Computed values

Task: estimate the DFT (r2SCAN) result for YNi2Cu3 (space group P6/mmm).
Answer: Drude plasma energy ħΩ_p 4.14 eV, vF,rms 5.15 ×10⁵ m/s, ρ0 × λ 16.6 ×10⁻¹⁶ Ω m², ωp,min 4.04 eV, maximum plasma frequency 4.33 eV and figure of merit ρλ along the optimal transport axis 14.3 ×10⁻¹⁶ Ω m²

Task: estimate the DFT (r2SCAN) result for RhBa3C4 (space group C2/m).
Answer: L* (CIELAB colour) 66, a* (CIELAB colour) -2, b* 5 and C* value in CIELAB color space 6